Calculated properties

Fe dissolved interstitially in amorphous silicon nitride SiN:H with 20% H, net charge 0, mean of the cells
functional: DD-PBE0 on r2SCAN geometries
remark: not checked against measurements; the glass is a bond-switching model; the glass settles at the lowest site, which raises the barrier; a lower path may be missing; the guest binds to a flaw of the glass in some cells
barrier to migrate 10 Å from its lowest site: 2.84 eV

an extra Ag atom in amorphous Al2O3, charge +1, mean over cells
functional: HSE06 on r2SCAN geometries
remark: not checked against measurements; a learned potential made the glass; a lower path may be missing; the glass settles at the lowest site, which raises the barrier
barrier to migrate 10 Å from its lowest site: 2.47 eV

Ni_i in amorphous As₂Se₃, net charge 0, mean of the cells
functional: DD-PBE0 on r2SCAN geometries
remark: not checked against measurements; a learned potential made the glass; the guest binds to a flaw of the glass in some cells
barrier to migrate 10 Å from its lowest site: 1.26 eV

interstitial Mo atom in a-SiOₓ (x = 1.75), net charge 0, mean of the cells
functional: r2SCAN+rVV10 on r2SCAN geometries
remark: not checked against measurements; the glass is a bond-switching model
barrier to migrate 10 Å from its lowest site: 2.13 eV

Co_i in amorphous La₂O₃, net charge +1, mean of the cells
functional: PBEsol on r2SCAN geometries
remark: not checked against measurements; a learned potential made the glass; the glass settles at the lowest site, which raises the barrier; a lower path may be missing
barrier to migrate 10 Å from its lowest site: 2.45 eV

extra Co atom in PSG with P:Si = 1:8, net charge +1, mean of the cells
functional: HSE06 on r2SCAN geometries
remark: not checked against measurements; the glass is a bond-switching model
barrier to migrate 10 Å from its lowest site: 1.08 eV

Ir_i in amorphous Si₄O₅N₂, net charge 0, mean of the cells
functional: r2SCAN+rVV10 on r2SCAN geometries
remark: not checked against measurements; a learned potential made the glass
barrier to migrate 10 Å from its lowest site: 3.86 eV

Mo_i in amorphous As₂Se₃, net charge +1, mean of the cells
functional: r2SCAN+rVV10 on r2SCAN geometries
remark: the same calculation in r2SCAN missed its lab check; a learned potential made the glass; a saddle is unconfirmed; the guest binds to a flaw of the glass in some cells; a lower path may be missing; an electronic state is unsure
barrier to migrate 10 Å from its lowest site: 2.88 eV